First-principles data

Compound, Symmetry, System, Method, Remark, Effective mass of electrons [m₀]
CaSn2Te3, P-3m1, (0001) in-plane biaxial strain of +1%, BEEF-vdW, -, 0.18
ytterbium oxysulfide, P-3m1, -, SG4, doubtful, 0.47